First-principles data

| Crystal | Space group | Functional | Density [g/cm³] | Energy above competing phases [meV/atom] | Cohesive energy [eV/atom] | States at Fermi level [per eV per atom] |
|---|---|---|---|---|---|---|
| CaMn6Sn6 | P6/mmm, No. 191 | r2SCAN | 7.02 | 10 | 3.32 | 0.42 |